At the r²SCAN+rVV10 level, the (1 1 2̄) Cu₂CdSiTeSe₃ surface (Cm) shows a specific surface energy of 0.56 J m-2. At the HSE06 hybrid DFT level, Ti₉SnO₂₀ (C2/m) shows a theoretical VBM–CBM gap of 3.51 eV.